Computed values

| Compound | Symmetry | System | Functional | Remark | Result |
|---|---|---|---|---|---|
| Ta2Mo3 | I4/mmm | neutral Mo vacancy (14-fold site), 25-atom cell | r²SCAN+D3(BJ)+SOC | - | density of states within about 0.4 eV of the Fermi level 0.678 states/eV per atom |
| Zn6Au3Ca2 | P31m, #157 | V(Au)× defect, 33-atom host supercell | HISS | - | density of states within about 0.4 eV of the Fermi level 0.352 states/eV per atom |
| Y2Ni4CuAs3 | P-4m2 | - | HSE06 hybrid DFT | - | density of states within about 0.4 eV of the Fermi level 0.339 states/eV per atom |
| CrMoW2N4 | P-6m2, #187 | C(i)× defect, 32-atom host supercell | HSE06 hybrid DFT | doubtful: the cells may be in different spin or electronic states, so their differences needn't come from the stated change | density of states within about 0.4 eV of the Fermi level 0.334 states/eV per atom |
| Hf5Te4 | I4/m, #87 | Y(Hf) defect (12-fold site), 6.67% Y doping | AM05 | - | density of states within about 0.4 eV of the Fermi level 0.605 states/eV per atom |
| Ru2Al3 | I4/mmm | Pt substituting for Al (next to 6 Al and 8 Ru), 6.67% Pt | r²SCAN+D3(BJ)+SOC | - | density of states within about 0.4 eV of the Fermi level 0.232 states/eV per atom |
| Al3Nb2Hf4C3 | C2/c, #15 | In(Al) defect (site 2 of 2), 1 of 6 replaced | vdW-DF-cx | - | density of states within about 0.4 eV of the Fermi level 0.350 states/eV per atom |
| Ir3RuCa2Si4 | P-4m2, #115 | V(Ru)× defect, 40-atom host supercell | r²SCAN+SOC | - | density of states within about 0.4 eV of the Fermi level 0.430 states/eV per atom |
| Zr6Ba2O13 | C2/m, #12 | V(Ba)× defect, 42-atom host supercell | HSE06 hybrid DFT | - | density of states within about 0.4 eV of the Fermi level 0.020 states/eV per atom |
| NiPdK2H6 | P-3m1, #164 | - | r²SCAN+rVV10 | - | density of states within about 0.4 eV of the Fermi level 0.096 states/eV per atom |
| RhNi2Si3 | P4/mmm | - | WC | - | density of states within about 0.4 eV of the Fermi level 0.484 states/eV per atom |
| Ti3SnC | Cmcm | neutral He interstitial, 30-atom cell | HSEsol | - | density of states within about 0.4 eV of the Fermi level 0.444 states/eV per atom |
| hollandite Cr4KO8 | - | N(i)× defect, 26-atom host supercell | HSE06 hybrid DFT | - | density of states within about 0.4 eV of the Fermi level 0.025 states/eV per atom; spin polarisation near the Fermi level 98.93 %; net spin moment of the cell 17 μB; largest spin moment on one atom 2.272 μB |
| Zn4YMg | P6/mmm, #191 | Al(Mg) defect, 1 of 6 replaced | vdW-DF | - | density of states within about 0.4 eV of the Fermi level 0.457 states/eV per atom |
| CuCo | P3m1, #156 | Fe(Co) defect (site 4 of 4), 25% Fe doping | HSE06 hybrid DFT | doubtful: the run may have ended in a false, metastable or unconverged electronic or spin state | density of states within about 0.4 eV of the Fermi level 0.324 states/eV per atom; spin polarisation near the Fermi level -34.34 %; net spin moment of the cell 8.537 μB; largest spin moment on one atom 3.136 μB |
| Mg3Pt4Zn | C2/m | In substituting for Mg (next to 8 Pt and 4 Zn), 1 in 12 | DFT-LDA | doubtful | density of states within about 0.4 eV of the Fermi level 0.244 states/eV per atom |
| RhAl2 | P-62m | - | HSE06 hybrid DFT | - | density of states within about 0.4 eV of the Fermi level 0.221 states/eV per atom |
| RhNiMo6 | Pm-3, #200 | - | GGA-PBEsol | - | density of states within about 0.4 eV of the Fermi level 1.151 states/eV per atom; shear modulus (Hill average) 105.4 GPa; Young's modulus (Hill average) 280.7 GPa; energy of mixing from Mo3Rh and Mo3Ni in the Pm-3n structure 6.992 meV/atom; Poisson's ratio (Hill average) 0.331; longitudinal speed of sound in a polycrystal 6.297 km/s |
| Mg4Pt2Ag | R-3m | - | r²SCAN+rVV10 | - | density of states within about 0.4 eV of the Fermi level 0.326 states/eV per atom |
| Ca2FeIrO6 | C2/m | In substituting for Ir, 1 in 4 | GGA-PBEsol | not the ground state | density of states within about 0.4 eV of the Fermi level 0.554 states/eV per atom; spin polarisation near the Fermi level -35.45 %; net spin moment of the cell 11.98 μB; largest spin moment on one atom 2.110 μB |
| MoTa2Si2C5 | P3m1, #156 | - | optB88-vdW | - | density of states within about 0.4 eV of the Fermi level 0.437 states/eV per atom |
| Pd2CuSn | P4/mmm | - | GGA-PBEsol | - | density of states within about 0.4 eV of the Fermi level 0.401 states/eV per atom |
| Al2B3As3Sb2 | C2, #5 | Ge(Al) defect (site 2 of 2), 1 of 10 replaced | GGA-PBEsol | doubtful: it relaxed to a cell whose proportions differ from the given one's by over 8% | density of states within about 0.4 eV of the Fermi level 0.218 states/eV per atom |
| In3Y2 | Fdd2, #43 | Ga(In) defect (11-fold site), 1 of 18 replaced | N12 | - | density of states within about 0.4 eV of the Fermi level 0.717 states/eV per atom |